First-principles data

BaCaPd2Ga2 (space group P-3m1)
functional: r2SCAN
field gradient Vzz (Ba): -12.7 ×10²¹ V/m²
field gradient's asymmetry (Ba): 0.00
quadrupole coupling size (Ba): 72.3 MHz
highest NQR line (Ba): 36.1 MHz
field gradient Vzz (Ca): -0.35 ×10²¹ V/m²
field gradient's asymmetry (Ca): 0.00

Ti3SnH2 (space group Ama2)
functional: r2SCAN
field gradient Vzz (Sn): 1.58 ×10²¹ V/m²
field gradient's asymmetry (Sn): 0.43